Computed values

[MoO<sub>3</sub>Cl<sub>2</sub>(H<sub>2</sub>O)]2- in aqueous media, octahedral, S = 0; B3LYP-D4/C-PCM with 12 explicit outer waters; mean bond length from Mo to Cl 2.723 Å; mean bond length from Mo to oxo 1.743 Å; mean bond length from Mo to water 2.244 Å; number of hydrogen bonds donated to the outer waters 2; number of hydrogen bonds accepted from the outer waters 10
[MoCl<sub>2</sub>(H<sub>2</sub>O)<sub>4</sub>]⁺ cation in water, octahedral, S = 3/2; B3LYP-D4/C-PCM with 12 explicit outer waters; mean bond length from Mo to Cl 2.463 Å; mean bond length from Mo to water 2.152 Å; number of hydrogen bonds donated to the outer waters 8; number of hydrogen bonds accepted from the outer waters 4